Q: What does RPBE give for Cl grain-boundary diffusion in the Σ = 11 (113)[1-10] symmetric tilt GB of FCC Ag (remark: the same calculation in r2SCAN missed its lab check)?
A: The migration energy of the Cl–vacancy pair on Ag sites along [1-10] is 0.54 eV, the migration energy of the Cl–vacancy pair on Ag sites along [33-2] is 0.78 eV, the E_m(Cl_i) along [1-10], interstitial or interstitialcy is 0.25 eV and the E_m(Cl_i) along [33-2], interstitial or interstitialcy is 0.42 eV.